1. tetragonal BeHg4Te5 (I-4), biaxial ε_∥ = +2.4%, (001) plane: DFT (r2SCAN) lattice constant a 10.31 Å, lattice constant c 6.204 Å, density 7.304 g/cm³, mean distance to the nearest neighbour 2.667 Å, shortest distance from Te to its first shell of neighbours 2.488 Å, longest distance from Te to its first shell of neighbours 2.848 Å
2. cubic AgIn (Pm-3m): DFT-PBEsol volume 20.0 Å³ per atom